Q: What does DFT (r2SCAN) give for GeNiRu in Cm?
A: The mean atoms-in-molecules (AIM) charge on Ni is -0.01 e, the mean atoms-in-molecules (AIM) charge on Ru is -0.27 e and the mean atoms-in-molecules (AIM) charge on Ge is 0.28 e.

Q: What does DFT (r2SCAN) give for Ir2Pt3Rh4 in C2/m?
A: The distance between nearest iridium atoms is 2.68 Å, the nearest-neighbour bond length d(Rh–Ir) is 2.69 Å, the nearest-neighbour bond length d(Ir–Pt) is 2.70 Å and the nearest-neighbour bond length d(Rh–Pt) is 2.71 Å.

Q: What does r2SCAN+rVV10 give for AsPdSe3 in P2_1/m?
A: The Im ε_inter at ħω = 3 eV is 13 and the Im ε_inter at ħω = 5 eV is 5.4.

Q: What does DFT (r2SCAN) give for C2Sc3 in R-3c?
A: The unscreened Drude plasma energy is 2.30 eV, the lowest of the three principal unscreened plasma energies is 1.63 eV, the energy of the lowest plasmon mode is 11.48 eV, the solar energy absorption of an opaque layer is 60 %, the VLT (10 nm film) is 38 % and the spectral width of the hyperbolic regime is 0.14 eV.

Q: What does hybrid DFT (HSE06) give for MoRuSi in Pnma?
A: The calculated electronic band gap is 0.00 eV.

Q: What does hybrid DFT (HSE06) give for C12H18N4 in P2_1/c?
A: The calculated lowest direct bandgap is 4.12 eV and the calculated band gap including spin-orbit coupling is 4.05 eV.

Task: estimate the DFT (r2SCAN) result for PS3Y4 in Pm-3m.
Answer: Vzz(P) 0.00 ×10²¹ V/m², Vzz(S) 0.66 ×10²¹ V/m², sulfur electric field gradient (EFG) asymmetry parameter 0.00, size of the S NMR quadrupolar coupling CQ 1.10 MHz and highest ν_NQR(S) 0.550 MHz

Q: What does DFT (r2SCAN) give for MgCuSi in P4/nmm?
A: The incompressibility is 91 GPa.